With vdW-DF2, we obtain for HfNbC [Cm, no. 8] (remark: doubtful: the cell and its end members may not have kept one structure) a mixing enthalpy with respect to P-3m1 Nb₂C and P-3m1 Hf₂C of 4.998 meV atom⁻¹.